According to r²SCAN, the calcium hafnium ruthenium oxide Ca2HfRuO6 (space group P2_1/c, No. 14) has a calculated fundamental gap including spin–orbit effects of 0.00 eV.

At the r²SCAN level, intermetallic BaPdPt2Ga4 (space group R-3m, No. 166) shows a calculated fundamental gap including spin–orbit effects of 0.00 eV.

According to r²SCAN, Ba3Au2Al4 (space group C2/m) has a calculated fundamental gap including spin–orbit effects of 0.00 eV.

According to r²SCAN, Zr8Co3Au (space group C222) has a calculated fundamental gap including spin–orbit effects of 0.00 eV.

According to HSE06, MgSnP14 (space group Pnma) has a calculated fundamental gap including spin–orbit effects of 2.00 eV.

At the r²SCAN level, intermetallic Mg5PtAg4 (space group P4/mmm, No. 123) shows a calculated fundamental gap including spin–orbit effects of 0.00 eV.

At the r²SCAN level, Hf2NbAg (space group P4/mmm) shows a calculated fundamental gap including spin–orbit effects of 0.00 eV.

At the r²SCAN level, Lu2Au (space group Pnma) shows a calculated fundamental gap including spin–orbit effects of 0.00 eV.

According to r²SCAN, intermetallic Pd2Pt3Cu2 (space group C2/m, No. 12) has a calculated fundamental gap including spin–orbit effects of 0.00 eV.

At the r²SCAN level, intermetallic PdPtAuSn (space group F-43m, No. 216) shows a calculated fundamental gap including spin–orbit effects of 0.00 eV.

At the r²SCAN+rVV10 level, the thallium protactinium zirconium selenide Tl2PaZr2Se6 (space group C2/m, No. 12) shows a calculated fundamental gap including spin–orbit effects of 0.00 eV.

At the HSE06 level, the barium thorium telluride BaThTe4 (space group C2/m, No. 12) shows a calculated fundamental gap including spin–orbit effects of 0.00 eV.

At the HSE06 level, the bismuth magnesium oxide BiMgO3 (space group Pnma, No. 62) shows a calculated fundamental gap including spin–orbit effects of 0.00 eV.

At the r²SCAN level, intermetallic HfZr6In5 (space group P2/m, No. 10) shows a calculated fundamental gap including spin–orbit effects of 0.00 eV.

According to r²SCAN+rVV10, Cs8At3Cl4 (space group C2/m, No. 12) has a calculated fundamental gap including spin–orbit effects of 0.00 eV.

According to r²SCAN, the strontium platinum gold arsenide Sr2Pt3AuAs4 (space group P-4m2, No. 115) has a calculated fundamental gap including spin–orbit effects of 0.00 eV.